Calculated properties

Formula; Space group; Method; Plasma frequency [eV]; rms electron group velocity at EF [×10⁵ m/s]; ρ0λ product [×10⁻¹⁶ Ω m²]; Lowest plasma frequency ωp [eV]; ωp,max [eV]; Product of resistivity and electron mean free path along the most favourable axis [×10⁻¹⁶ Ω m²]
AgRh2Y3; No. 123; r²SCAN; 4.89; 5.71; 12.8; 4.69; 4.99; 11.9
Al4NiCo2; No. 166; r²SCAN; 4.28; 4.85; 13.8; 2.20; 5.00; 10.2
Hf4CuN3; No. 166; r²SCAN; 2.88; 3.99; 26.9; 2.68; 2.98; 26.7
PtFe; No. 51; r²SCAN; 6.19; 6.31; 9.97; 5.92; 6.44; 7.36
ZnPdSr; No. 194; r²SCAN; 5.22; 8.14; 15.2; 3.94; 5.76; 12.8
Ti6IrPd; I4/mmm; r²SCAN; 3.32; 2.60; 12.5; 2.52; 3.66; 10.5
Rh2HoB2C; No. 139; r²SCAN; 4.67; 5.48; 13.6; 4.36; 4.82; 13.0
Al2GaIr2CoTi3; No. 38; r²SCAN; 1.41; 1.77; 47.4; 1.32; 1.46; 44.6